First-principles data

## Si-site Mg at the (131) twin boundary in the C54 phase of TiSi2, one solute atom per 0.73 nm², with a the shortest axis and c the longest
GGA-PBEsol results
remark: not checked against measurements
segregation energy from a substitutional site in bulk TiSi2 (negative if bound) (most stable site): -0.74 eV